According to r2SCAN, Zr impurity on the Ni site at the interface between NiSi₀.₅Ge₀.₅(010) and Si₀.₅Ge₀.₅(001) (areal density 1.62 × 10¹⁴ cm⁻²) (remark: another sort of site lies lower; a lone dopant may differ; an idealized interface; this method failed its lab check) has an E(solute at interface) − E(solute in bulk NiSi₀.₅Ge₀.₅) of -1.39 eV and a change in n-type Schottky barrier height (doped − undoped) of -0.15 eV.

According to r2SCAN+rVV10, Tm (10-10) on YNi₂ (100) has a work of separation of 3.07 J/m^2, a shortest distance across the interface of 2.40 Å and a contact potential difference of -0.42 eV.